Simulation summary

We ran DFT-LDA on a nanosheet of Sb2SeTe2 (in-plane εxx = εyy = +3.6%) and found that its calculated energy band gap is 0.46 eV. We ran DFT (PBEsol) on ZnAu2Sb2 (I4/mmm) and found that its atomic volume is 22.1 A^3/atom.